Calculated properties

| Crystal | Symmetry | System | Method | Result |
|---|---|---|---|---|
| Mn4Al3Zn | Im-3m | - | GGA-PBEsol | orbital moment of the most magnetic element 0.035 μ_B |
| Mg2La | P63/mmc | Pb substituting for Mg (site 1 of 2), 1 in 24 | PET-OMat-S (machine-learned potential) | ΔE$_{sub}$ -1.00 eV |
| La$_4$Zn$_3$Si$_5$ | P$\bar{6}$m2 | Ga at the Zn position (GaZn) (site 1 of 2), 1 in every 9 substituted | HSE | density of states within about 0.4 eV of the Fermi energy 0.350 states/eV per atom |
| (001) Sc$_5$TiIn$_6$ surface | Immm | 13.3 Å thick film | SOGGA | density of states within about 0.2 eV of the Fermi energy 0.829 states/eV per atom; spin polarization ratio near the Fermi energy 17.47 %; maximum atom-resolved spin moment 0.953 μ_B |
| In$_2$Ga$_3$As$_3$Sb$_2$ | Imm2 | - | HSE | theoretical VBM–CBM gap 0.20 eV |
| Y$_8$FeSb$_3$Te$_2$Se$_2$ | C2/m | - | GGA-PBEsol | theoretical VBM–CBM gap 0.00 eV |
| Ta$_3$Ti$_2$V$_2$C$_7$ | R$\bar{3}$m | - | r²SCAN-L | density of states within about 0.4 eV of the Fermi energy 0.366 states/eV per atom |
| IrCoCuAl | - | slab cut parallel to the (110) plane, t ≈ 8 Å, outermost Al atoms replaced with Ru | HSE03 | density of states within about 0.2 eV of the Fermi energy 0.366 states/eV per atom; spin polarization ratio near the Fermi energy -34.02 %; maximum atom-resolved spin moment 2.268 μ_B |
| Pb$_4$SnS$_2$Se$_3$ | R3m | Cl at the Se position (ClSe) (site 3 of 3), 1 in every 12 substituted | r²SCAN | a-axis lattice constant 4.301 angstrom; unit cell dimension c 52.77 angstrom; mean dopant-site bond length (CN = 6) 3.152 angstrom; ΔV/V (per-atom volumes) 1.058 % |
| SrRhCoSi$_2$ | I$\bar{4}$m2 | - | GGA-PBEsol | bulk modulus B 99 GPa |
| Nb$_5$B$_2$As | Fmmm | neutral Nb vacancy (VNb) (14-fold site), 32-atom host supercell | HSE03 | density of states within about 0.4 eV of the Fermi energy 0.349 states/eV per atom |
| (100) Mo$_2$BC surface | Cmcm | 7.7 Å thick film | r²SCAN+SOC | work function Φ 4.35 eV |